DFT results

Q: What does HSE (33% exact exchange) defect energies in mass-action equations give for sodium-doped ZnO with a dopant concentration of 10^16.5 cm⁻³, annealed at 900 °C after growth at 1100 °C, an anion share of 1 and a hydrogen partial pressure of 10^0 bar (remark: hydrogen from H2 or its compound with the anion, whichever gives it the lower chemical potential)?
A: The Fermi level at 300 K is 0.447 eV, the log₁₀(solubility/cm⁻³) is 18.12 and the supersaturation in energy terms is -0.752 eV.